First-principles data

BEEF-vdW on rescaled rev-vdW-DF2 geometries gives N adsorbed on Al/Sc-terminated Al<sub>3</sub>Sc(111) (1.1 N atoms/nm², most stable site) (remark: the same calculation in rev-vdW-DF2 missed its lab check on pure metals) a N chemisorption energy (gas ref. NH<sub>3</sub> − 3/2 H<sub>2</sub>, exothermic negative) of -0.32 eV.

rev-vdW-DF2//r²SCAN+rVV10 predicts that dimethylaluminium chloride adsorbed on adsorbate-free GaN(10-10) (coverage 1.01 per nm², intact) (remark: not checked against measurements; at best metastable, as a reacted form is lower in r2SCAN+rVV10) has an E<sub>ad</sub> with ½ E([AlMe2Cl]2) as the gas-phase reference of -1.98 eV.

HSE06-D3//r²SCAN+rVV10 gives AlCl3 adsorbed on hydroxylated α-Al2O3(0001), with 15.3 bridging OH per nm² (coverage 0.73 per nm², intact) (remark: not checked against measurements) a ΔE<sub>ads</sub> relative to ½ Al<sub>2</sub>Cl<sub>6</sub>(g) of -2.01 eV.

RPBE-D3//r²SCAN+rVV10 gives AlCl3 on mixed F/NH-terminated β-Si3N4(0001), 6.0 F and 6.0 NH per nm² (molecular adsorption, coverage 0.67 nm⁻²) (remark: not checked against measurements) a ΔE<sub>ads</sub> relative to ½ Al<sub>2</sub>Cl<sub>6</sub>(g) of -0.29 eV.

rev-vdW-DF2 gives atomic B on the Al-terminated θ-CuAl2(001) surface (1.4 B atoms/nm², most stable site) (remark: this method missed its lab check on pure metals) a B chemisorption energy (gas ref. BH<sub>3</sub> − 3/2 H<sub>2</sub>, exothermic negative) of -0.15 eV.

HSE06-D3(BJ) on r²SCAN+rVV10 geometries gives one HF molecule on free-standing monolayer h-BN with a four-atom hole (one N and its three neighbours) whose 6 rim atoms are replaced by O (remark: r2SCAN+rVV10 missed its lab check on the few such cases measured) an E<sub>ads</sub> (physisorption, negative = bound) of -0.390 eV.

ωB97M-V//r²SCAN+rVV10 predicts that AlMe2Cl adsorbed on bare Si0.5Ge0.5(100), with buckled dimers (p(2×2)) (coverage 0.82 per nm², intact) (remark: the same calculation in r2SCAN+rVV10 missed its lab check; one random arrangement of the alloy; at best metastable, as a reacted form is lower in r2SCAN+rVV10) has an E<sub>ad</sub> with ½ E([AlMe2Cl]2) as the gas-phase reference of -1.23 eV.

rev-vdW-DF2//r²SCAN+rVV10 gives AlCl3 on chlorinated m-HfO2(-111) with 2.3 on-top and 6.9 bridge-bonded Cl per nm² (molecular adsorption, coverage 0.76 nm⁻²) (remark: not checked against measurements) a ΔE<sub>ads</sub> relative to ½ Al<sub>2</sub>Cl<sub>6</sub>(g) of -0.25 eV.

rev-vdW-DF2 on r²SCAN+rVV10 geometries gives one He atom on free-standing monolayer 1H-WSe2 with two Se vacancies, one in each face and as close as they can be (remark: r2SCAN+rVV10 missed its lab check on the few such cases measured) an E<sub>ads</sub> (physisorption, negative = bound) of -0.035 eV.

RPBE-D3//r²SCAN+rVV10 gives BH<sub>3</sub> on the 2×1 reconstructed Si(100) surface terminated by one Cl per dimer atom (coverage 0.85 per nm², intact) (remark: not checked against measurements; at best metastable, as a reacted form is lower in r2SCAN+rVV10) a ΔE<sub>ads</sub> relative to ½ B<sub>2</sub>H<sub>6</sub>(g) of 0.86 eV.

rev-vdW-DF2 on r²SCAN+rVV10 geometries gives one H2 molecule on free-standing monolayer 1H-WS2 with one S vacancy in the upper face (remark: r2SCAN+rVV10 missed its lab check on the few such cases measured; the molecule can also react with the sheet) an adsorption energy (in its physisorption well on the upper side, negative if bound) of -0.081 eV.

BEEF-vdW on rescaled rev-vdW-DF2 geometries gives atomic O on the Al-terminated γ-TiAl(110) surface (indices of the four-atom cell, 1.5 O atoms/nm², most stable site) (remark: the same calculation in rev-vdW-DF2 missed its lab check on pure metals) a ΔE<sub>ads</sub> for H<sub>2</sub>O(g) + * → O* + H<sub>2</sub>(g) (negative if exothermic) of -1.85 eV.

ωB97M-V//r²SCAN+rVV10 predicts that AlCl3 adsorbed on fluorinated MgO(111), with 13.1 bridging F per nm² (coverage 1.09 per nm², intact) (remark: not checked against measurements) has a ΔE<sub>ads</sub> relative to ½ Al<sub>2</sub>Cl<sub>6</sub>(g) of 0.06 eV.

HSE06-D3(BJ)//r²SCAN+rVV10 gives the reaction GaCH3(g) → GaCH3* (adsorption of a growth species) on GaAs(110) clean surface (1.35 nm² cell) (remark: not checked against measurements) an adsorption energy E<sub>ads</sub> (negative if bound) of -1.96 eV.

r²SCAN+rVV10 on rescaled rev-vdW-DF2 geometries predicts that atomic silicon adsorbed on the aluminum-terminated (100) surface of RuAl (1.4 Si atoms/nm², most stable site) (remark: the same calculation in rev-vdW-DF2 missed its lab check on pure metals) has an adsorption energy (Si taken from solid Si, negative if exothermic) of 0.21 eV.

r²SCAN+rVV10 gives AlMe2Cl adsorbed on fluorinated hexagonal La2O3(0001), with 15.0 F per nm² (coverage 0.83 per nm², intact) (remark: not checked against measurements; one of several forms of this termination; the surface is metastable, as it has a lower form) an E<sub>ad</sub> with ½ E([AlMe2Cl]2) as the gas-phase reference of -1.04 eV.

BEEF-vdW on rescaled rev-vdW-DF2 geometries gives F adsorbed on Ni/Si-terminated NiSi(111) (axes b < a < c, 1.3 F atoms/nm², most stable site) (remark: the same calculation in rev-vdW-DF2 missed its lab check on pure metals) an adsorption energy (F taken from gaseous HF minus ½ H2, negative if exothermic) of -1.80 eV.

r²SCAN+rVV10 gives AlMe2Cl adsorbed on bare CoSi2(111), ending in a Si-Co-Si trilayer (coverage 0.91 per nm², intact) (remark: not checked against measurements; at best metastable, as a reacted form is lower in r2SCAN+rVV10) an E<sub>ad</sub> with ½ E([AlMe2Cl]2) as the gas-phase reference of -0.68 eV.

vdW-DF2 predicts that AlCl3 adsorbed on a bare TaC(100) slab (molecular adsorption, coverage 0.78 nm⁻²) (remark: the same calculation in r2SCAN+rVV10 missed its lab check) has a ΔE<sub>ads</sub> relative to ½ Al<sub>2</sub>Cl<sub>6</sub>(g) of -1.51 eV.

r²SCAN+rVV10 predicts that AlMe2Cl adsorbed on zinc-blende ZnS(110), with one H2S for each top Zn, a third of them split into SH and H (coverage 0.82 per nm², intact) (remark: not checked against measurements) has an E<sub>ad</sub> with ½ E([AlMe2Cl]2) as the gas-phase reference of -0.59 eV.

HSE06-D3(BJ) on r²SCAN+rVV10 geometries gives one He atom on free-standing monolayer h-BN with a single N vacancy (the relaxed defect's two sides differ, and one is called the upper) (remark: r2SCAN+rVV10 missed its lab check on the few such cases measured) an adsorption energy (in its physisorption well on the upper side, negative if bound) of -0.023 eV.

r²SCAN+rVV10 gives AlMe3 adsorbed on a free monolayer of MoSe2 (coverage 0.66 per nm², intact) (remark: not checked against measurements) an adsorption energy relative to ½ Al2Me6 of 0.02 eV.

BEEF-vdW on rescaled rev-vdW-DF2 geometries predicts that atomic H on the Rh(110) surface (1.6 H atoms/nm², most stable site) (remark: the same calculation in rev-vdW-DF2 missed its lab check on pure metals) has a H binding energy on the surface relative to half a gas-phase H<sub>2</sub> molecule (negative if exothermic) of -0.22 eV.

rev-vdW-DF2 on r²SCAN+rVV10 geometries predicts that one Xe atom on free-standing monolayer h-BN with a four-atom hole (one N and its three neighbours) whose 6 rim atoms are replaced by O (remark: r2SCAN+rVV10 missed its lab check on the few such cases measured) has an E<sub>ads</sub> (physisorption, negative = bound) of -0.171 eV.

RPBE on rescaled rev-vdW-DF2 geometries predicts that atomic P on the Si-terminated tetragonal MoSi2(112) surface (1.2 P atoms/nm², most stable site) (remark: the same calculation in rev-vdW-DF2 missed its lab check on pure metals) has a P chemisorption energy (gas ref. PH<sub>3</sub> − 3/2 H<sub>2</sub>, exothermic negative) of -0.70 eV.

rev-vdW-DF2//r²SCAN+rVV10 gives AlMe3 adsorbed on amorphous SiO2 with 4.1 Si-CH3 per nm² (coverage 0.69 per nm², intact) (remark: not checked against measurements; one small patch, and a learned potential made the glass; at best metastable, as a reacted form is lower in r2SCAN+rVV10) an adsorption energy relative to ½ Al2Me6 of -0.26 eV.

RPBE on rescaled rev-vdW-DF2 geometries gives Cl(ads) on the Cu (110) facet (1.8 Cl atoms/nm², most stable site) (remark: the same calculation in rev-vdW-DF2 missed its lab check on pure metals) an adsorption energy (Cl taken from gaseous HCl minus ½ H2, negative if exothermic) of -0.99 eV.

r²SCAN+rVV10 predicts that monomeric trimethylaluminum on bare Nb(110) (coverage 0.81 per nm², intact) (remark: this method missed its lab check; at best metastable, as a reacted form is lower in r2SCAN+rVV10) has an adsorption energy relative to ½ Al2Me6 of -1.87 eV.

RPBE-D3(0) on r²SCAN+rVV10 geometries predicts that one Ar atom on free-standing graphene with a ten-atom hole (two fused rings) whose 8 rim atoms each carry one H (remark: r2SCAN+rVV10 missed its lab check on the few such cases measured) has an E<sub>ads</sub> (physisorption, negative = bound) of -0.117 eV.

rev-vdW-DF2 gives dimethylaluminium chloride adsorbed on adsorbate-free RuO<sub>2</sub>(110) (coverage 0.85 per nm², intact) (remark: the same calculation in r2SCAN+rVV10 missed its lab check; partly dissociated, with a bond stretched by over 18%; at best metastable, as a reacted form is lower in r2SCAN+rVV10) an E<sub>ad</sub> with ½ E([AlMe2Cl]2) as the gas-phase reference of -2.11 eV.

RPBE-D3//r²SCAN+rVV10 predicts that AlCl3 adsorbed on 4H-SiC(0001), with one H on each top Si atom (coverage 1.02 per nm², intact) (remark: not checked against measurements) has a ΔE<sub>ads</sub> relative to ½ Al<sub>2</sub>Cl<sub>6</sub>(g) of 0.08 eV.

rev-vdW-DF2//r²SCAN+rVV10 predicts that the reaction As4(g) → As4* (adsorption of a growth species) on (2 × 2) reconstruction of H-covered InP(001) (one H on each dimer, 1.39 nm² cell) (remark: not checked against measurements) has an adsorption energy (negative if bound) of -0.59 eV.